Simulation summary

Crystal & Space group & Case & Functional & Remark & Result \\
\hline
Ir (iridium) & Fm-3m & self-supporting film (orientation (100), thickness 1.16 nm), thickness: 6 atomic layers, top-side adsorbate: ordered N at 6.7 atoms/nm², temperature: 300 K, transport direction: [011] & RPBE on rescaled r2SCAN geometries & not checked against measurements & G$_{ball}$/W 18.8 G₀/nm; G$_{ballistic}$/A 1.25 ×10¹⁵ S/m²; conductance per unit cross section relative to bulk in the ballistic limit 0.627; relative conductivity σ/σ$_{bulk}$ (constant-τ approximation, same τ for both) 0.411; ballistic conductance normalized to the clean-film value in the same crystallographic direction 0.744 \\
Cu (copper) & Fm-3m & self-supporting film (orientation (111), thickness 3.1 nm), thickness: 15 atomic layers, top-side adsorbate: ordered H at 9 atoms/nm², temperature: 300 K, transport direction: [10-1] & PBEsol on rescaled r2SCAN geometries & not checked against measurements & G$_{ball}$/W 33.0 G₀/nm; G$_{ballistic}$/A 0.828 ×10¹⁵ S/m²; conductance per unit cross section relative to bulk in the ballistic limit 0.700; relative conductivity σ/σ$_{bulk}$ (constant-τ approximation, same τ for both) 0.531; ballistic conductance normalized to the clean-film value in the same crystallographic direction 0.705 \\
RuAl & Pm-3m & free-standing 2.95 nm thick (110) film, 14 atomic layers, 300 K, current along [001] & PBEsol on rescaled r2SCAN geometries & not checked against measurements; functionals differ widely on its moments & G$_{ball}$/W 45.6 G₀/nm; G$_{ballistic}$/A 1.20 ×10¹⁵ S/m²; conductance per unit cross section relative to bulk in the ballistic limit 0.937; relative conductivity σ/σ$_{bulk}$ (constant-τ approximation, same τ for both) 0.795 \\
Ru (ruthenium) & P6$_{3}$/mmc & self-supporting film (orientation (10-10), thickness 0.7 nm), [1-210] transport at 300 K, ordered fluorine adlayer of 8.7 atoms per nm² on top of a slab of 6 atomic layers, each face cut at a plane of ruthenium 0.78 Å above the next plane & PBEsol on rescaled r2SCAN geometries & not checked against measurements; functionals differ widely on its moments & G$_{ball}$/W 12.9 G₀/nm; G$_{ballistic}$/A 1.43 ×10¹⁵ S/m²; conductance per unit cross section relative to bulk in the ballistic limit 0.975; relative conductivity σ/σ$_{bulk}$ (constant-τ approximation, same τ for both) 0.627; majority-spin fraction of the ballistic conductance 49 %; ballistic conductance normalized to the clean-film value in the same crystallographic direction 0.763 \\
MoP & P-6m2 & free-standing 0.49 nm thick (11-20) film, 3 atomic layers, 300 K, current along [0001] & PBEsol + non-self-consistent spin-orbit coupling on rescaled r2SCAN geometries & not checked against measurements & conductance per unit width in the ballistic limit (Fermi energy shifted by -0.2 eV) 2.32 G₀/nm; conductance per unit width in the ballistic limit (Fermi energy shifted by -0.1 eV) 1.58 G₀/nm; conductance per unit width in the ballistic limit (Fermi energy shifted by +0.1 eV) 2.40 G₀/nm; conductance per unit width in the ballistic limit (Fermi energy shifted by +0.2 eV) 2.62 G₀/nm \\
CoSi$_{2}$ (cobalt disilicide) & Fm-3m & self-supporting film (orientation (111), thickness 1.23 nm), 12-atomic-layer slab, both surfaces Si-terminated, unrelaxed spacing of 0.77 Å to the subsurface Co layer, ordered H adlayer (8.2 atoms/nm²) on the top surface, T = 300 K, transport along [10-1] & PBEsol on rescaled r2SCAN geometries & not checked against measurements & conductance per unit width in the ballistic limit (Fermi energy shifted by -0.2 eV) 11.4 G₀/nm; conductance per unit width in the ballistic limit (Fermi energy shifted by -0.1 eV) 11.7 G₀/nm; conductance per unit width in the ballistic limit (Fermi energy shifted by +0.1 eV) 10.1 G₀/nm; conductance per unit width in the ballistic limit (Fermi energy shifted by +0.2 eV) 9.34 G₀/nm \\
NiAl & Pm-3m & free-standing 1.82 nm thick (110) film, 9 atomic layers, with 8.6 F atoms/nm² adsorbed in an ordered layer on the top face, 300 K, current along [1-10] & r2SCAN & not checked against measurements & G$_{ball}$/W 19.7 G₀/nm; G$_{ballistic}$/A 0.839 ×10¹⁵ S/m²; conductance per unit cross section relative to bulk in the ballistic limit 0.816; relative conductivity σ/σ$_{bulk}$ (constant-τ approximation, same τ for both) 0.656; ballistic conductance normalized to the clean-film value in the same crystallographic direction 0.937 \\
Rh & Fm-3m & free-standing 1.21 nm thick (110) film, 9 atomic layers, 300 K, current along [1-10] & PBEsol on rescaled r2SCAN geometries & not checked against measurements; functionals differ widely on its moments & G$_{ball}$/W 27.3 G₀/nm; G$_{ballistic}$/A 1.76 ×10¹⁵ S/m²; conductance per unit cross section relative to bulk in the ballistic limit 0.755; relative conductivity σ/σ$_{bulk}$ (constant-τ approximation, same τ for both) 0.572 \\
Mo (molybdenum) & Im-3m & self-supporting film (orientation (110), thickness 2.9 nm), thickness: 13 atomic layers, top-side adsorbate: ordered H at 7.1 atoms/nm², temperature: 300 K, transport direction: [1-1-1] & r2SCAN & not checked against measurements & conductance per unit width in the ballistic limit (Fermi energy shifted by -0.2 eV) 39.3 G₀/nm; conductance per unit width in the ballistic limit (Fermi energy shifted by -0.1 eV) 40.7 G₀/nm; conductance per unit width in the ballistic limit (Fermi energy shifted by +0.1 eV) 44.5 G₀/nm; conductance per unit width in the ballistic limit (Fermi energy shifted by +0.2 eV) 47.4 G₀/nm \\